## HfGeSi2O8 (Imm2)
GGA-PBEsol results
theoretical band gap: 2.66 eV

## P₂Te₂S, atomically thin sheet
HSE results
theoretical band gap: 1.05 eV

## CsBrF (I4/mmm, no. 139), biaxial ε∥ = -0.75%, (001) plane
HSE06@PBE results
theoretical band gap: 3.80 eV

## HfSi5N8 (I-4), -0.8% uniaxial strain along [001]
PBE0@PBE results
theoretical band gap: 5.53 eV

## HgCdSeTe (Pmm2, no. 25), +1.8% [001]/[010] shear strain
LDA results
theoretical band gap: 0.00 eV

## WTe₂, atomically thin sheet
GLLB-SC results
theoretical band gap: 1.46 eV

## Bi₂Se₃O₁₀ (C2/c, no. 15), biaxial ε∥ = -2.4%, (001) plane
GGA-PBE results
theoretical band gap: 3.27 eV

## Ga4P2AsSb (Cm)
r²SCAN results
theoretical band gap: 0.46 eV